Calculations on GaTlO3 [P6_3/mmc] with r²SCAN+rVV10 yield a net magnetic moment of 0.00 μB per atom.
Calculations on Lu2SiO5(20-1) with a tetragonal ZrO2(100) overlayer with r²SCAN+rVV10 with HSE06 band edges yield a valence offset (film less substrate) of -0.201 eV and a conduction offset (film less substrate) of -1.02 eV.
With r²SCAN+rVV10, we obtain for the Mo(110)/CuAl(11-2) interface a work of separation of 3.92 J/m², a shortest distance across of 2.46 Å and a contact potential of 0.448 eV.
With r²SCAN+rVV10 with HSE06 band edges, we obtain for Pnnm CaCl2(010) on Fm-3m KCl(100) a valence offset (film less substrate) of -0.760 eV and a conduction offset (film less substrate) of -0.309 eV.
Calculations on a PdSe2/PtTe2 heterobilayer with r²SCAN+rVV10 with HSE06 band edges (remark: this method failed a lab check: barrier for holes) yield a hole barrier from the lower sheet into the upper of 1.32 eV.
With r²SCAN+rVV10, we obtain for P4/nmm BiOF(001) on P4/nmm BiOCl(001) a work of separation of 0.417 J/m², a shortest distance across of 3.20 Å and an interface dipole of -0.275 eV.
Calculations on InTi2Hf [P4/mmm] with r2SCAN yield a shear modulus of 58 GPa and a Young's modulus of 146 GPa.
Calculations on the RuAl(100)/Fe(100) interface, fit 4 with r²SCAN+rVV10 yield a work of separation of 6.72 J/m², a shortest distance across of 2.52 Å and a contact potential of 0.562 eV.
With vdW-DF-cx, we obtain for MgTi2N2 [P-3m1] an energy given off on taking up solid Mg of 0.00 eV per Mg atom.
With a dielectric-dependent hybrid with spin–orbit coupling, we obtain for a Ca0.5Pb0.5Zr0.75Sn0.25O3/SrSnO3 heterostructure on a (001) BaSnO3 substrate (remark: this method failed a lab check: barrier for electrons) an electron barrier from the first layer into the second of -1.91 eV.
With r²SCAN+rVV10, we obtain for PtTeSe on HfSe2 a binding energy of 14.3 meV/Å², a spacing of 3.40 Å and an interface dipole of 0.0254 eV.
Calculations on the LaNi/a-HfSiO4 interface with r²SCAN with HSE06 band edges (remark: a learned potential made the glass; doubtful) yield a hole barrier of 5.07 eV.
Calculations on the WC(10-10)/RuAl(110) interface with r²SCAN+rVV10 yield a work of separation of 5.18 J/m², a shortest distance across of 1.94 Å and a contact potential of 0.620 eV.
With r²SCAN+rVV10 with HSE06 band edges, we obtain for BaZnO2(01-12) with a CsF(100) overlayer a valence offset (film less substrate) of -2.68 eV and a conduction offset (film less substrate) of 0.690 eV.
Calculations on SiSe2(010) with a MoO3(100) overlayer with r²SCAN+rVV10 with HSE06 band edges yield a valence offset (film less substrate) of -2.19 eV and a conduction offset (film less substrate) of -1.65 eV.
With r2SCAN, we obtain for Ta3Al28O45 [P321] a net magnetic moment of 0.00 μB per atom.
Calculations on SnZrHf6O16(101) surface [P-42m] with r2SCAN yield a surface energy of 1.43 J/m².
Calculations on GaTi2N(10-11) surface [P6_3/mmc] with r2SCAN yield a surface energy of 2.01 J/m².
Calculations on In0.375Ga0.625As0.375Sb0.625/AlAs0.125Sb0.875 on GaSb(001) with HSE06 with spin–orbit coupling yield an electron barrier from the first layer into the second of 0.882 eV, a hole barrier from the first layer into the second of 0.341 eV, a calculated first layer's gap of 0.284 eV and a calculated second layer's gap of 1.51 eV.
Calculations on the Ti3Al(0001)/BAs(111)B interface, fit 2 with r²SCAN+rVV10 yield a shortest distance across of 2.05 Å and an interface dipole of -0.417 eV.
Calculations on Im-3m Fe(111) on Pnma SrZnO2(001) with r²SCAN+rVV10 yield a shortest distance across of 1.86 Å and an interface dipole of -0.190 eV.
With r2SCAN, we obtain for SnTi2O [P6_3/mmc] a bulk modulus of 142 GPa.
With r²SCAN+rVV10 with HSE06 band edges, we obtain for Fm-3m KF(100) on Pm-3m Mg3NF3(100) a valence offset (film less substrate) of -4.92 eV and a conduction offset (film less substrate) of -2.00 eV.
Calculations on InHf3B4 [P-6m2] (partner: Al(111)) with r²SCAN+rVV10 yield a work of adhesion to Al(111) by r2SCAN+rVV10 of 3.65 J/m² and a wetting ratio with Al(111) by r2SCAN+rVV10 of 1.66.
Calculations on P-3m1 HfS2(0001) on I41/amd TaBO4(100) with r²SCAN+rVV10 yield a work of separation of 0.325 J/m², a shortest distance across of 2.99 Å and an interface dipole of -0.0172 eV.
With r²SCAN+rVV10 with HSE06 band edges, we obtain for CaMg2As2(0001) with a Sr2NBr(10-14) overlayer a valence offset (film less substrate) of -0.961 eV and a conduction offset (film less substrate) of 0.0749 eV.
Calculations on a WSSe/WSe2 heterobilayer with r²SCAN+rVV10 yield a binding energy of 17.7 meV/Å², a spacing of 3.55 Å and an interface dipole of -0.00745 eV.
With r²SCAN+rVV10 with HSE06 band edges, we obtain for Ni(111) on BeO(10−10) (wurtzite structure) an electron barrier of 5.33 eV.
Calculations on Fm-3m CaSe(100) on P63mc CdS(10-10) with r²SCAN+rVV10 with HSE06 band edges yield a valence offset (film less substrate) of 0.359 eV and a conduction offset (film less substrate) of 1.01 eV.
Calculations on the Ru(0001)–PtTe2 monolayer interface with r²SCAN+rVV10 with HSE06 band edges (remark: this method failed a lab check: a barrier's change between two contacts, against spectra) yield an electron barrier of 1.03 eV and a hole barrier of -0.375 eV.
Calculations on the ZrSiS(001)/Zn2SnO4(100) [spinel (110)] interface with r²SCAN+rVV10 yield a shortest distance across of 2.17 Å and an interface dipole of -0.539 eV.
With r²SCAN+rVV10 with HSE06 band edges, we obtain for InGaZnO4(11-20) with a LiF(100) overlayer a valence offset (film less substrate) of -2.85 eV and a conduction offset (film less substrate) of 6.01 eV.